First-principles data

formula, symmetry, functional, remark, highest-frequency Γ mode without LO–TO splitting [cm-1]
ZnSn2Se4, C2, r²SCAN+rVV10, without LO-TO splitting, 229